Computed values

Formula	Case	Method	Remark	Result
4H-CSi	Rh atom occupying a Si lattice site, 4H polytype, charge 0, spin 1/2, on the hexagonal site of Si, about Cs symmetry, nucleus: Si with 4 C at 1.84 to 1.89 Å, 3.12 Å from the atom with the most spin, mean of 2 alike	PBEsol on HSE06 geometries	the isotropic part lacks core polarization	isotropic HFCC of ²⁹Si 6.16 MHz; ²⁹Si anisotropic HFCC A_aniso (A∥ = A_iso + 2A_aniso) -0.45 MHz
amorphous In-Ga-Zn oxide (In:Ga:Zn = 5:1:6)	O atom (bonded to 4 Zn; 3.09 Å from the defect) at interstitial H (charge +1; as a hydroxyl; nearest metals Zn at 2.4 Å, Ga at 2.6 Å, Zn at 2.6 Å, Zn at 2.7 Å and In at 2.8 Å)	DFT-r2SCAN	such values missed their lab check; a learned potential made the glass	¹⁷O quadrupole coupling C_Q (eQV_zz/h) 0.80 MHz; asymmetry parameter η of the electric field gradient tensor 0.75